First-principles data

| crystal | space group | case | theory | remark | result |
|---|---|---|---|---|---|
| Ge4SeS3 | P-1 | interstitial Mo, atomically ordered alloy | r2SCAN+rVV10 with HSE06 band edges | a lower state may be missing; less sure for a partly filled d or f shell | transition level above valence band (+2/0) 0.80 eV; transition level below conduction band (+2/0) 0.81 eV; transition level above valence band (0/-2) 1.14 eV; transition level below conduction band (0/-2) 0.48 eV |
| reaction MoCl5* + Si* → MoCl4* + SiCl* on Si-terminated Mo3Si(110) precovered with 8.9 Si per nm² | - | in-plane cell area 1.35 nm² | rev-vdW-DF2 | this method missed its lab check on clean surfaces' barriers; it may split as it lands | activation barrier from the separately adsorbed reactants 0.73 eV |
| the reaction Pt(CH3)2(Cp)* → Pt(CH3)2* + (Cp)* on Pt(111) | - | - | optB88-vdW//rev-vdW-DF2 | this method puts whole depositions too far uphill; an adsorbate's ring lies on the surface, and has nearly left its metal | reaction energy (each species adsorbed separately) -0.38 eV |
| the aqueous cleavage of the Sn-O bond of Sn(OH)3-OSn(OH)2CH3 (a cluster model of a tin-oxo resist) by HF2⁻ | - | 3 further explicit waters, etchant at 1 mol/L, a path on which the metal first binds the new group | PBE0-D3(BJ)/SMD//B3LYP-D4 | this method missed its lab check; the change with temperature is unreliable; the metal has fewer neighbors than in many solids, so may react far more easily than its film; the metal may hold too few waters; ωB97M-V's barriers on metals are below measured ones; forms with a further bridge, which can be much lower, were left out | log10 of the Eyring rate per bond in s⁻¹ (80 °C, 1 mol/L of etchant) 6.5 |